Simulation summary

According to r2SCAN+rVV10, cubic CdS(100) with a Nb₂Se₉(001) overlayer has a work of separation of 0.606 J/m² and a shortest distance across of 2.30 Å.

At the r2SCAN+rVV10 level, Bi₂Se₃O₁₀(100) with a Nb₄AlC₃(0001) overlayer, fit 3 shows a shortest distance across of 2.05 Å and an interface dipole of -1.35 eV.

According to r2SCAN+rVV10, Sr(111) on CaF2(110) (fluorite structure) has a spacing of 2.40 Å.

At the a fit to the RPA's screening (on r2SCAN's bands) level, Sc₂OSe₂ (C2/m, monoclinic) shows an inverse range of the screening of 1.27 Å⁻¹.

At the r2SCAN+rVV10 with HSE06 band edges level, LiCoO₂(101̄4) deposited on Cu₂ZnSnS₄(100) shows a valence offset (film less substrate) of -0.987 eV and a conduction offset (film less substrate) of 1.94 eV.

At the r2SCAN+rVV10 level, Sb₂Te₃(0001) with a HfB₁₂(100) overlayer shows a shortest distance across of 2.28 Å and an interface dipole of -0.330 eV.

At the r2SCAN+rVV10 with HSE06 band edges level, a PdTe₂(0001) contact to cubic GeTe(111) (remark: this method failed a lab check: a barrier's change between two metals on one substrate) shows an electron barrier of 0.494 eV and a hole barrier of -0.212 eV.

According to r2SCAN+rVV10, Pm-3m TiIr3(110) on Pm-3m Ca3SnO(110) (remark: this method failed a lab check: work of separation) has a work of separation of 2.48 J/m².

At the r2SCAN+rVV10 level, K₂S(111) with a PtSe₂(0001) overlayer shows a shortest distance across of 3.22 Å and an interface dipole of 1.71 eV.

According to r2SCAN+rVV10, a bilayer with MgI₂ on top of PtSSe has a binding energy of 11.0 meV/Å², a spacing of 3.74 Å and an interface dipole of -0.122 eV.

At the r2SCAN+rVV10 level, Bi₂Te₂Se(0001) with an Ag(111) overlayer shows a shortest distance across of 2.79 Å and an interface dipole of 0.250 eV.

According to r2SCAN+rVV10, Al(111) with a Pd₁₆S₇(110) overlayer has a work of separation of 3.21 J/m², a shortest distance across of 2.33 Å and a contact potential of 0.851 eV.

According to r2SCAN+rVV10 with HSE06 band edges, R-3m RbTbSe2(0001) on P63/mmc MoTe2(0001), fit 2 (remark: 4f levels left out) has a valence offset (film less substrate) of 0.834 eV and a conduction offset (film less substrate) of 2.16 eV.

At the r2SCAN+rVV10 with HSE06 band edges level, cubic ZrO₂(111) deposited on CaSe(100) shows a valence offset (film less substrate) of -2.84 eV and a conduction offset (film less substrate) of -0.694 eV.

At the r2SCAN+rVV10 level, hexagonal MoS₂(0001) with a K₃As(0001) overlayer shows a work of separation of 0.523 J/m², a shortest distance across of 3.18 Å and an interface dipole of -2.63 eV.

At the r2SCAN+rVV10 with HSE06 band edges level, a bilayer with HfS₂ on top of WSe₂ (remark: this method failed a lab check: barrier for holes) shows a hole barrier from the lower sheet into the upper of 1.61 eV.

According to r2SCAN+rVV10 with HSE06 band edges, a TaMoN(001) contact to Sc₂Si₂O₇(010) (remark: this method failed a lab check: a barrier's change between two metals on one substrate) has an electron barrier of 1.53 eV and a hole barrier of 4.85 eV.

According to r2SCAN+rVV10, Si(110) with a Gd₂Sn₂O₇(110) overlayer has a work of separation of 1.79 J/m², a shortest distance across of 1.64 Å and an interface dipole of -0.731 eV.

According to r2SCAN+rVV10 with HSE06 band edges, the Ga(010)/Sc₂O₃(110) interface has an electron barrier of 2.15 eV.

At the r2SCAN+rVV10 level, SrO(100) with a TiN(100) overlayer (remark: this method failed a lab check: work of separation) shows a work of separation of 0.752 J/m².

According to r2SCAN+rVV10 with HSE06 band edges, PtSeS on WSSe (remark: this method failed a lab check: barrier for holes) has a hole barrier from the lower sheet into the upper of 1.40 eV.

According to r2SCAN+rVV10, AlInAs₂(100) [zincblende (110)] with a BaZnO₂(011̄2) overlayer has a work of separation of 1.81 J/m², a shortest distance across of 1.76 Å and an interface dipole of -1.34 eV.

According to r2SCAN+rVV10, Ra(110) with a Nb₅Se₄(110) overlayer has a work of separation of 1.05 J/m², a shortest distance across of 3.27 Å and a contact potential of 1.37 eV.

At the r2SCAN+rVV10 with HSE06 band edges level, RbDyS₂(101̄1) deposited on SnO₂(100) (remark: 4f levels left out) shows a valence offset (film less substrate) of 2.38 eV and a conduction offset (film less substrate) of 2.67 eV.